First-principles data

one rhenium atom on an unsupported hexagonal BN monolayer with a 21.8° tilt boundary of five- and seven-membered rings, with B-B bonds by RPBE on r²SCAN+rVV10 geometries (remark: the same calculation in r2SCAN+rVV10 missed its lab check; a second code binds it more weakly) => binding strength at the deepest site, measured from the isolated atom (positive if bound) 0.94 eV, E_TS − E_free atom for penetration through the sheet 0.92 eV
B2 RhAl (space group Pm-3m), averaged over orientations, single crystal with fully diffuse surfaces by r²SCAN with spin–orbit coupling + a Boltzmann size-effect model (remark: not checked against measurements; its bulk resistivity comes from a calculation that missed its lab check) => line resistivity at 295 K (5 nm CD, aspect ratio 1) 39.3 uOhm cm, line resistivity at 295 K (10 nm CD, aspect ratio 1) 22.6 uOhm cm, line resistivity at 295 K (20 nm CD, aspect ratio 1) 13.9 uOhm cm, line resistivity at 295 K (50 nm CD, aspect ratio 1) 8.26 uOhm cm
theta-TaN (space group P-6m2, #187), Rh(Ta) by PBEsol (remark: not checked against measurements) => formation energy relative to the unstrained crystal at -1.5% hydrostatic volume strain 7 meV, formation energy relative to the unstrained crystal at +1.5% hydrostatic volume strain -13 meV, change in defect formation energy at -2% biaxial strain in the (001) plane 22 meV, change in defect formation energy at +2% biaxial strain in the (001) plane -110 meV, change in defect formation energy at -1% strain under uniaxial stress along [100] 9 meV, change in defect formation energy at +1% strain under uniaxial stress along [100] -14 meV
amorphous InGaZnO4 cooled from the melt at 3 K/ps, Ga atom (neighbours O at 1.88, 1.91, 2.06 and 2.08 Å; H at 1.60 Å; nearest metal Ga at 3.05 Å; 1.58 Å from the defect) at an O vacancy holding two H (charge 0; as two H on metals; the missing O was bonded to 3 Ga; nearest metals Ga at 1.6 Å, Ga at 2.1 Å, Ga at 2.8 Å, Ga at 2.9 Å and Zn at 3.3 Å) by r2SCAN (remark: not checked against measurements; a learned potential made the glass; includes a lasting rearrangement of the glass; with the core hole its sign may differ) => initial-state Ga 1s binding energy relative to the average for gallium in the defect-free film 0.14 eV, change in the atom's initial-state Ga 1s binding energy on introducing the defect -0.19 eV
zinc blende GaAs (space group F-43m, #216), Fe(Ga), defect conc. 1E20/cm³, zero charge, 5 unpaired e⁻ by PBEsol (partly with r²SCAN force constants) + T-matrix and Boltzmann transport (remark: the same calculation in r2SCAN missed its lab check; leaves out scattering by the defect's spin or reorientation; the change in the bonds probably reaches beyond the atoms calculated) => relative lowering of the 300 K lattice thermal conductivity 19 %, increase in thermal resistivity at 300 K 6.5 m K/kW
α-cristobalite SiO2(101) with 4.9 single silanols per nm², O atom (in Cl3H2HfO3Zr; bonded to H, Hf and Zr) of the adsorbed product of the step Hf-O-H* + ZrCl4 → Hf-O-ZrCl3* + HCl (earlier: HfCl4 binds at O-H and loses Cl as HCl, then H2O replaces the grafted group's Cl with OH, releasing HCl (three times)), coverage 0.61 per nm² by r²SCAN ΔSCF on r²SCAN+rVV10 geometries (remark: not checked against measurements; the product may have lower forms) => O 1s chemical shift referenced to the oxygen atom bonded to 2 H in the free H2O molecule -1.43 eV, initial-state contribution to the O 1s core-level shift relative to O bonded to 2 H in gas-phase H2O 1.26 eV, final-state component ΔE_final of the O 1s shift from O bonded to 2 H in H2O gas -2.69 eV
gaseous MgEt(NH2), name: amido(ethyl)magnesium by ωB97X-D3(BJ) => ZPE correction 2.396 eV
the gas-phase dissociative ionization e⁻ + SnMeCl3 → SnCl3 + CH3⁺ + 2 e⁻ by CCSD(T)//ωB97X-D3(BJ) (remark: not checked against measurements) => 0 K thermochemical threshold energy 12.77 eV
gas-phase DEA channel IrF(CO)2 + e⁻ → IrF(CO)⁻ + CO by CCSD(T)//ωB97X-D3(BJ) (remark: not checked against measurements) => 0 K thermochemical threshold energy -0.64 eV
bare W(110), one impact of a neutral 25 eV Cl atom, incident along the normal, aimed at a point 0.1 Å from the highest W atom, on a line that passes 0.10 Å from W at the top and 1.48 Å from W 2.1 Å below the top, slab at 0 K, at the moment of the greatest force on the projectile by PBEsol on r²SCAN geometries (remark: not checked against measurements; one trajectory, not a mean) => E_pot relative to the resting slab plus the isolated projectile 20.79 eV
gas-phase reaction Se(iPr)2 → SeH(iPr) + propene by ωB97M(2)//PBE0-D3(BJ) (remark: not checked against measurements) => one-step enthalpy of the transition state relative to the reactants at 298 K 255.3 kJ/mol
free-standing α-Al2O3(10-10) slab (corundum, R-3c) with 8 cation layers, indexed on a 4.8 × 4.8 × 13.0 Å cell, 2×1 cell, bare, doped with 1 Y for Al per 123 Å² cell, dopants in the outermost cation layer by r²SCAN+rVV10 (remark: not checked against measurements) => solution energy (taking up bixbyite Y2O3 and giving off corundum) -0.479 eV per Y, change in vacuum-level offset upon doping (face nearer the dopants minus far face) -0.46 eV
amorphous phase of In-Ga-Zn-O with 1:3:6 cation stoichiometry, Zn atom (bonded to 4 O; 2.65 Å from the defect) at interstitial H (charge -1; as a hydroxyl; nearest metals Ga at 2.4 Å, Zn at 2.6 Å, In at 2.7 Å, In at 2.7 Å and Zn at 3.0 Å) by r2SCAN (remark: such values missed their lab check; a learned potential made the glass; metals trap two of the electrons, and in HSE06 such forms are almost never as stable as charge +1) => QCC C_Q for Zn-67 -13.3 MHz, η_Q 0.65
SiH2I2 + Zn(C2H5)2 → SiH2ICH2CH3 + Zn(C2H5)I (gas-phase ligand exchange) by ωB97X-D3(BJ) => entropy of the singlet transition state relative to the separated reactants at 298 K and 1 bar -192.6 J/(mol K), ΔZPE‡ (singlet, relative to separated reactants) 4.5 kJ/mol
the 180° domain wall on (21-30) in wurtzite CuI, an IDB* with a kink every 2½ cells, whose step moves those kinks, at +3% biaxial strain across the polar axis by LDA on r²SCAN+rVV10 geometries (remark: not checked against measurements) => domain-wall energy 53.6 mJ/m², activation energy per unit area for moving the entire domain wall one step 48.6 mJ/m²
aqueous cleavage of the Si-As bond of SiH2(OH)-AsH2 (a cluster model of arsenic-doped silicon) by water, direct reaction in pure water with 3 more waters included explicitly, no intermediate adduct by ωB97M-V/SMD//B3LYP-D4 (remark: this method missed its lab check) => overall free-energy barrier ΔG‡ (25 °C, largest climb from the reactants or any earlier minimum) 77.1 kJ/mol, decadic logarithm of the Eyring–Polanyi rate per bond in s⁻¹ at 25 °C in neat water -0.7